Simulation summary

According to DD-r²SCAN, substitutional nitrogen on the oxygen site (N_{O}) in monoclinic HfO2 (4-fold Hf-coordinated O site, mean distance 2.20 Å, total magnetic moment 1 μB for q = 0 and 0 μB for q = -1, metastable configuration for q = 0) (remark: one charge is never the lowest (negative U); the host also self-traps holes; such values missed their lab check) has a luminescence band width at 0 K for capture of a hole by the defect with charge -1 of 0.50 eV.